Simulation summary

Formula  Symmetry  System  Functional  Remark  Result
MnSn2O2Cl2  C2/m  -  vdW-DF-cx  not the ground state  magnetic moment 0.7 μB per atom
AuHS  Aem2  two-dimensional structure, 1 monolayer  rVV10  -  conduction band minimum below the vacuum level 3.0 eV